Computed values

O interstitial near the amorphous ZrO2/amorphous Al2O3 interface, 4.4 Å into the amorphous ZrO2 from interface 2, bonded to 2 O + 1 Zr at charge +2, bonded to 3 Zr at charge -2 by DFT (r2SCAN) (remark: one site in one model; a metastable level in HSE06; the same calculation in HSE06 missed its lab check) => ε(0/-1) − E_VBM, a-ZrO2 1.10 eV
an O vacancy with added H near the interface of amorphous ZrO2 on amorphous SiO2, 0.3 Å into the amorphous ZrO2 from interface 1 by HISS (remark: one site in one model; the passivant doesn't stay bonded at the defect; includes a wider rearrangement of the stack; the same calculation in HSE06 missed its lab check) => ε(+3/+1) − E_VBM, a-ZrO2 3.25 eV